Relaxed structures from a DFT study of Si on Hf's site near the interface of monoclinic HfO2(001) on amorphous SiO2

They can include metastable forms and reference structures, such as a clean host or a free molecule. Learned potentials proposed many of the starting structures, and made any amorphous part.

A periodic cell (Hf99O356Si79), relaxed in HSE06:
534
Lattice="11.5873 11.5557 0 -11.3424 11.5557 0 0 0 26.6217" pbc="T T T"
O 0.496 4.001 0.041
O -0.971 1.79 0.094
O 7.923 8.816 0.095
O -3.516 8.87 0.149
O 3.394 11.183 0.078
O -7.999 11.322 0.089
O -0.847 13.366 0.106
O 0.648 15.614 0.052
O 2.993 20.188 0.081
O -5.151 15.746 0.245
O 1.292 18.281 0.199
O 6.26 15.686 0.304
Si 3.93 6.563 0.416
O 2.992 7.994 0.388
O -1.828 5.282 0.548
O 0.779 9.154 0.515
O 2.913 13.762 0.537
O -8.562 13.862 0.47
O -1.706 16.851 0.507
O 0.705 20.855 0.515
O 5.447 7.06 0.575
O -3.868 11.832 0.594
Hf -5.76 11.425 0.658
Hf 5.67 11.387 0.711
O 7.563 11.771 0.657
O -6.003 7.032 0.753
Hf 3.679 18.337 0.936
Hf -1.421 8.979 0.982
Hf -1.365 20.567 0.961
Hf 0.777 2.225 1.21
Hf -3.725 4.496 1.241
Hf 0.911 13.764 1.227
Hf -3.566 16.052 1.229
Hf -6.625 14.845 1.301
O 3.711 5.226 1.372
Hf -2.216 12.344 1.416
Hf 9.233 12.347 1.409
Hf 4.841 14.74 1.392
Hf -9.059 10.101 1.543
Hf 0.142 5.558 1.579
Hf 0.25 17.138 1.577
Hf -4.643 8.01 1.69
Hf 6.782 7.982 1.656
Hf 2.388 10.04 1.651
O 1.318 11.845 1.81
O -10.155 11.863 1.759
O 8.421 14.246 1.805
O -3.036 14.251 1.808
O 3.729 16.458 1.754
O 5.828 9.709 1.897
O -5.621 9.759 1.875
O -0.811 7.339 2.012
O -0.731 18.906 1.989
O -5.906 13.071 2.311
O -1.359 10.696 2.411
O 10.12 10.689 2.389
O 5.611 13.028 2.376
O -3.622 17.734 2.428
O 0.92 3.765 2.537
O -3.736 6.176 2.461
O 1.027 15.327 2.537
O -8.184 8.372 2.559
O -0.654 1.749 2.729
O -2.83 8.66 2.721
O 8.579 8.67 2.697
O -0.53 13.306 2.735
O 3.207 8.539 2.794
O -7.62 11.002 2.777
O 3.891 11.023 2.764
O -5.066 15.602 2.778
O 6.42 15.589 2.825
O 1.787 17.831 2.817
O 1.585 6.256 2.896
O -7.8 14.565 3.104
O -1.169 5.1 3.229
O 3.66 14.418 3.231
O -1.031 16.675 3.212
O 1.128 9.742 3.279
O -3.228 12.123 3.273
O 8.271 12.127 3.294
O 1.377 21.311 3.272
O -5.588 7.605 3.492
O 5.85 7.575 3.45
Hf -11.133 11.565 3.64
Hf -1.964 6.964 3.713
Hf -6.643 9.385 3.738
Hf 0.317 11.571 3.671
Hf -4.212 13.869 3.656
Hf 7.256 13.856 3.687
Hf 2.737 16.182 3.692
Hf -1.861 18.534 3.694
Hf 2.538 4.685 3.754
Hf 4.813 9.358 3.772
Hf 4.09 12.624 4.042
Hf -7.392 12.705 3.951
Hf -2.807 10.307 4.098
Hf 8.657 10.306 4.096
Hf 1.887 19.496 4.124
Hf -0.632 3.359 4.152
Hf -5.155 5.708 4.171
Hf 1.768 7.946 4.168
Hf -0.492 14.918 4.152
Hf -5.061 17.254 4.156
O -4.819 10.04 4.448
O 2.053 12.346 4.424
O -9.415 12.424 4.356
O -2.619 3.041 4.515
O 4.289 5.41 4.463
O 6.661 10.039 4.47
O -2.5 14.606 4.493
O 4.437 16.961 4.474
O -0.128 19.13 4.548
O -0.262 7.566 4.594
O 10.542 10.57 5.036
O -5.514 12.899 4.986
O 5.981 12.884 5.044
O 1.289 3.686 5.099
O -3.254 5.943 5.119
O -0.943 10.574 5.066
O 1.42 15.207 5.099
O -3.144 17.499 5.09
O 3.666 8.244 5.25
O -7.827 8.271 5.15
O -0.306 1.481 5.335
O -7.102 10.753 5.332
O -0.199 13.041 5.341
O -2.528 8.404 5.38
O 4.368 10.736 5.359
O -4.752 15.35 5.357
O 6.719 15.348 5.386
O 2.184 17.647 5.408
O -2.394 19.949 5.36
O 2.062 6.099 5.451
O -7.764 13.682 5.823
O 1.354 9.001 5.932
O -3.204 11.327 5.912
O 8.281 11.305 5.928
O 3.711 13.62 5.911
O -0.856 15.955 5.944
O 1.479 20.536 5.91
O -0.977 4.39 5.962
O -5.514 6.607 6.047
O 5.952 6.601 6.037
Hf 1.594 1.758 6.269
Hf -2.994 4.069 6.35
Hf -5.199 10.977 6.275
Hf 6.283 10.969 6.297
Hf 1.711 13.3 6.289
Hf -2.873 15.626 6.326
Hf -0.494 20.187 6.33
Hf 3.93 6.383 6.396
Hf -0.626 8.637 6.351
Hf 4.047 17.925 6.37
Hf -8.36 9.672 6.728
Hf -1.454 11.988 6.712
Hf 10.024 11.988 6.708
Hf -6.039 14.327 6.692
Hf 5.436 14.319 6.722
Hf 0.751 5.085 6.81
Hf -3.773 7.363 6.791
Hf 3.106 9.663 6.775
Hf 0.89 16.63 6.782
Hf -3.649 18.914 6.78
O -9.329 11.471 7.014
O 4.371 4.548 7.146
O -4.759 9.142 7.096
O 6.709 9.13 7.107
O 2.136 11.459 7.057
O -2.382 13.809 7.123
O 9.087 13.802 7.134
O 4.485 16.103 7.141
O -0.034 18.421 7.223
O -0.153 6.877 7.258
O -5.15 12.625 7.63
O -0.467 21.844 7.633
O 1.637 3.365 7.702
O -0.598 10.295 7.656
O 6.325 12.614 7.662
O 1.768 14.921 7.712
O -2.9 5.668 7.774
O -7.47 7.972 7.757
O 3.995 7.959 7.814
O -2.777 17.221 7.752
O 0.099 1.299 7.945
O -6.688 10.532 7.919
O 4.785 10.523 7.942
O -2.119 8.205 8.042
O 0.218 12.855 7.952
O -4.334 15.194 7.975
O 7.14 15.19 7.995
O 2.566 17.482 8.032
O -1.992 19.758 8.024
O 2.444 5.92 8.057
O 1.999 9.308 8.525
O -2.534 11.649 8.513
O 8.948 11.646 8.517
O -7.096 13.982 8.497
O 4.401 13.998 8.543
O 2.13 20.874 8.493
O -0.32 4.719 8.627
O -0.192 16.271 8.609
O -4.807 7.046 8.678
O 6.661 7.039 8.673
Hf -5.802 8.819 8.931
Hf -10.382 11.124 8.863
Hf 1.081 11.124 8.883
Hf -3.441 13.443 8.888
Hf 8.03 13.435 8.903
Hf 3.321 4.214 8.971
Hf 5.667 8.811 8.951
Hf 3.441 15.774 8.971
Hf -1.24 6.528 9.083
Hf -1.115 18.076 9.057
Hf -6.648 12.164 9.268
Hf 4.821 12.161 9.29
Hf 0.152 2.9 9.372
Hf -4.368 5.217 9.438
Hf -2.091 9.848 9.361
Hf 9.376 9.84 9.352
Hf 0.278 14.459 9.372
Hf -4.248 16.768 9.426
Hf 2.609 19.123 9.441
Hf 2.49 7.558 9.475
O -4.077 9.54 9.729
O 7.393 9.54 9.733
O -8.642 11.821 9.653
O 2.826 11.819 9.673
O -1.832 2.446 9.871
O 0.524 7.103 9.943
O -1.712 14.003 9.858
O -6.25 16.447 9.863
O 5.215 16.458 9.861
O 0.647 18.669 9.909
O -0.213 10.141 10.212
O -4.764 12.409 10.236
O -0.088 21.702 10.19
O 2.013 3.191 10.298
O 6.708 12.405 10.255
O 2.141 14.742 10.305
O -2.508 5.386 10.404
O -7.044 7.747 10.381
O 4.43 7.743 10.411
O -2.384 16.936 10.382
O 0.463 1.001 10.542
O -6.331 10.239 10.503
O 5.138 10.233 10.521
O -4.011 14.854 10.518
O 7.456 14.855 10.533
O 2.837 5.607 10.645
O 0.585 12.556 10.557
O 2.952 17.165 10.629
O -1.773 7.919 10.743
O -1.649 19.471 10.725
O -7.032 13.199 11.043
O 2.111 8.834 11.125
O -2.5 10.96 11.137
O 8.97 10.955 11.135
O 4.438 13.179 11.072
O 2.229 20.393 11.097
O -0.094 15.434 11.247
O -0.216 3.875 11.255
O -4.753 6.13 11.524
Hf -9.024 12.774 11.514
Hf 2.443 12.766 11.532
O -4.625 17.676 11.513
Hf -2.25 3.633 11.59
Hf 4.713 5.924 11.632
Hf -4.406 10.459 11.599
Hf 7.064 10.46 11.605
Hf -2.13 15.187 11.575
Hf 4.83 17.486 11.622
Hf 0.115 8.25 11.729
Hf 0.237 19.803 11.704
Hf -0.711 11.533 11.841
Hf 10.756 11.536 11.825
Hf -5.219 13.759 11.782
Hf 6.251 13.759 11.796
Hf -7.616 9.47 11.887
Hf 3.857 9.465 11.911
Hf 1.549 4.598 12.033
Hf 1.677 16.149 12.026
O -8.443 11.147 12.328
Hf -3.052 7.038 12.397
O -3.94 8.765 12.381
O 7.527 8.761 12.379
O 3.018 11.14 12.351
Hf -2.93 18.588 12.383
O -6.332 15.415 12.491
O 5.13 15.413 12.491
O 1.467 6.869 12.588
O 1.584 18.428 12.567
O -0.465 9.836 12.725
O -0.324 21.392 12.697
O 2.539 2.893 12.837
O -1.712 13.207 12.793
O 9.758 13.207 12.793
O 2.663 14.447 12.849
O -4.146 12.233 12.868
O 7.326 12.229 12.877
O -7.463 7.71 12.988
O 4.011 7.701 13.006
O -3.733 14.63 13.027
O 7.736 14.627 13.042
O -2.119 4.942 13.099
O -6.013 10.508 13.078
O 5.458 10.508 13.088
O -10.654 12.206 13.149
O -1.993 16.498 13.079
O -0.975 7.063 13.182
O 0.799 12.195 13.174
O -0.857 18.622 13.172
O 3.29 5.38 13.279
O 3.408 16.947 13.264
Si -7.349 14.664 13.536
Si 4.118 14.664 13.545
Si 2.725 6.873 13.599
O -6.566 13.155 13.578
O 4.897 13.154 13.605
Si -3.102 13.265 13.635
Si 8.372 13.26 13.642
O 0.594 16.332 13.646
Si 2.838 18.438 13.581
O 0.47 4.771 13.656
Si -0.879 5.575 13.949
Si -0.757 17.132 13.932
Si -6.314 11.613 14.223
Si 5.155 11.607 14.238
O 1.6 9.809 14.279
O 1.725 21.373 14.262
O -3.362 6.944 14.382
O -3.256 18.475 14.364
Si -10.644 11.274 14.459
Si 0.821 11.267 14.487
O 10.781 11.004 15.049
O 2.323 7.394 15.078
O -0.667 10.994 15.119
O 3.932 11.036 15.081
O -7.551 11.066 15.062
O -7.455 15.041 15.058
O 4.023 15.077 15.058
O 2.431 18.959 15.059
O -3.153 13.239 15.258
O 8.324 13.235 15.265
O -5.215 11.811 15.378
O 6.263 11.805 15.383
Si 1.623 8.782 15.545
O -0.93 16.918 15.533
Si 1.744 20.351 15.531
O -1.041 5.369 15.552
O -2.494 9.103 15.639
O 8.974 9.088 15.581
O -9.843 11.952 15.715
O 1.648 11.954 15.723
Si -3.218 7.644 15.807
Si -3.103 19.194 15.779
O 0.08 8.603 15.96
O 0.202 20.195 15.961
Si -0.98 21.318 16.013
Si -1.085 9.74 16.068
Si -4.453 12.938 16.23
Si 7.019 12.937 16.231
Si -8.569 11.126 16.294
Si 2.907 11.114 16.309
O -4.682 7.802 16.447
O 6.778 7.835 16.414
O -5.343 14.291 16.446
O 6.125 14.286 16.439
Si -6.74 15.132 16.488
Si 4.733 15.131 16.493
O -8.998 9.595 16.67
O 2.457 9.588 16.687
O 4.751 5.159 16.753
O 4.911 16.702 16.793
O -2.414 6.862 17.007
O -2.307 18.411 16.985
Si -1.187 5.823 17.095
Si -1.076 17.373 17.075
O 10.261 10.326 17.506
O -7.804 14.525 17.527
O 3.657 14.51 17.512
O 0.175 6.538 17.595
O -1.137 10.242 17.587
O -7.936 11.879 17.56
O 3.547 11.865 17.573
O 0.287 18.093 17.565
O -6.875 7.698 17.681
O 4.589 7.701 17.668
O -4.119 12.314 17.684
O 7.344 12.323 17.688
Si -5.36 8.29 17.809
Si 6.102 8.303 17.784
Si 4.211 6.141 17.927
O -5.095 9.872 17.87
O 6.344 9.887 17.872
Si 4.339 17.693 17.943
O 2.759 17.539 18.122
O -1.427 4.66 18.242
O 2.639 5.996 18.172
O -1.3 16.206 18.223
Si -8.256 13.243 18.377
Si 3.222 13.233 18.383
O 1.516 1.717 18.714
Si -4.397 11.064 18.708
Si 7.057 11.073 18.707
O 1.656 13.242 18.736
Si 1.212 6.361 18.811
Si 1.338 17.909 18.768
Si -1.356 10.558 19.141
Si 10.088 10.585 19.073
O 5.023 5.627 19.224
O -4.803 7.678 19.217
O 6.688 7.674 19.172
O 5.108 17.202 19.274
O -2.963 10.686 19.38
O 8.492 10.687 19.368
O -0.57 11.917 19.492
O 10.884 11.929 19.455
O 1.465 19.263 19.619
Si -0.744 4.37 19.718
O 1.325 7.712 19.669
O -7.343 13.262 19.691
O 4.143 13.28 19.69
Si -0.602 15.916 19.693
O 0.8 16.724 19.723
O 0.661 5.176 19.761
Si 0.404 1.465 19.867
O -5.497 11.357 19.852
O 5.981 11.377 19.867
Si 0.544 13.006 19.892
O -0.573 20.937 19.919
O -0.429 2.827 20.026
Si 6.178 6.406 20.026
O -0.285 14.377 20.02
Si -5.321 6.416 20.083
O -0.69 9.393 20.061
O -3.93 16.98 20.306
O -4.083 5.438 20.365
O -9.624 10.111 20.453
O 1.862 10.108 20.506
Si 0.869 20.462 20.491
Si 0.772 8.902 20.583
Si -6.497 12.312 20.673
Si 4.986 12.339 20.684
O -1.52 16.411 20.934
O -1.671 4.852 20.957
O -10.131 12.542 21.209
O 1.345 12.537 21.245
O 5.481 6.797 21.447
O -6.01 6.806 21.506
O -5.463 13.233 21.491
O 6.006 13.264 21.51
Si -2.992 16.55 21.547
Si -3.133 5.001 21.596
Si -9.245 11.219 21.585
Si 2.255 11.227 21.624
O -7.638 11.524 21.55
O 3.853 11.548 21.562
O -6.062 15.715 21.942
O 5.36 15.731 22.008
O 0.69 20.018 22.042
O 0.693 8.439 22.141
O -3.552 15.121 22.139
O 7.883 15.138 22.197
Si -5.05 14.519 22.346
Si 6.382 14.538 22.399
Si 5.05 5.659 22.508
Si 5.153 17.233 22.584
O -3.175 6.173 22.737
O -3.061 17.731 22.677
O 3.526 5.718 22.985
O -9.736 10.588 23.017
O 1.833 10.591 23.075
O 3.656 17.338 23.114
Si 0.872 20.874 23.399
Si 0.928 9.283 23.505
O -5.366 17.384 23.823
O -5.48 5.819 23.88
O -5.266 13.996 23.873
O 6.158 13.989 23.916
O -0.571 21.352 23.922
Si -4.084 6.58 24.035
Si -3.967 18.154 23.971
O -0.513 9.729 24.061
O 7.084 8.157 24.244
O -4.352 8.143 24.3
O -1.158 12.176 24.33
O 10.25 12.231 24.319
O -0.219 2.951 24.401
O 1.666 4.687 24.353
Si 3.2 5.086 24.439
O -0.119 14.501 24.424
O 1.813 16.201 24.359
O -3.066 10.316 24.501
O 8.27 10.386 24.48
O -7.793 12.921 24.57
O 3.649 12.902 24.616
Si 3.326 16.682 24.565
O 1.449 19.955 24.595
O -0.834 5.435 24.742
O 1.61 8.403 24.689
O -0.643 17.024 24.749
Si -1.547 10.679 24.829
Si 9.799 10.74 24.781
Si -6.527 13.932 24.856
Si 4.906 13.928 24.914
O -7.23 15.377 24.854
O 4.223 15.379 24.94
Si 0.294 4.338 25.07
Si 0.439 15.879 25.065
Si -0.371 1.582 25.196
Si -0.244 13.127 25.213
Si -4.142 9.404 25.31
Si 7.258 9.401 25.288
O -3.202 17.579 25.282
O -3.351 5.989 25.359
O 3.55 6.184 25.524
O -5.46 10.239 25.684
O 5.936 10.192 25.727
O -10.209 12.597 25.652
O 1.247 12.596 25.695
O 3.57 17.725 25.716
Si -1.794 6.188 25.797
Si -1.662 17.761 25.755
O -1.402 7.716 26.004
Si -8.579 12.633 25.964
Si 2.877 12.553 26.003
O -1.205 19.265 25.99
Si 1.491 19.764 26.192
Si 1.508 7.967 26.253
O -6.121 13.413 26.349
O -1.39 10.713 26.447
O 9.958 10.734 26.397
O 5.319 13.339 26.387
O 0.929 6.525 26.606
